Compound; Space group; System; Theory; Remark; Computed gap between filled and empty levels [eV]
cubic ordered Si0.5Sn0.5; F-43m; neutral silicon vacancy (V_Si), cell size N_atoms = 32; DFT-PBEsol; doubtful: the moment doesn't fit the electron count, so bands are partly filled on this k-mesh; 0.000
hexagonal sodium bismuthide; P6_3/mmc; -; DFT-r2SCAN; -; 0.000
RbMo3Te3; P63/m, hexagonal; K replacing Rb, 1 out of 4; DFT-PBEsol; -; 0.000
cubic Ba3NAs; Pm-3m; substitutional tellurium impurity at the arsenic site (Te_As), x_Te = 12.5%; DFT-r2SCAN; -; 0.000
trigonal ordered Ge0.75Si0.25; P3m1; neutral lithium interstitial defect (Li_i), cell size N_atoms = 36; GFN1-xTB (tight binding); -; 0.000
tetragonal SnSi2Ge3; I-4m2; -; DFT-PBEsol; -; 0.137
tetragonal Li2HgI4; P-42m; -; HSE06@PBE; -; 2.550
SnSi9; Cm; neutral Si vacancy (site 7 of 9), 30-atom cell; DFT-r2SCAN; doubtful: a label or description may not fit the structure that was computed; 0.000